Computed values

| Formula | System | Method | Remark | Initial-state In 1s binding-energy shift (relative to its element's mean in the defect-free film) [eV] | Initial-state In 1s binding-energy shift (relative to the same atom without the defect) [eV] |
|---|---|---|---|---|---|
| amorphous InGaZnO4 | In atom (with a share of the trapped electrons; neighbours O at 2.10, 2.13, 2.15 and 2.20 Å; nearest metal Ga at 2.97 Å; 3.29 Å from the defect) at interstitial H (charge -1; as a hydroxyl; nearest metals Zn at 2.4 Å, Ga at 2.4 Å, Zn at 2.7 Å, In at 3.1 Å and In at 3.3 Å) | r²SCAN | not checked against measurements; a learned potential made the glass; metals trap two of the electrons, and in HSE06 such forms are almost never as stable as charge +1; includes a lasting rearrangement of the glass; without the cell's charged background, about 0.2 eV higher per unit of positive charge; with the core hole its sign may differ | 0.18 | 0.58 |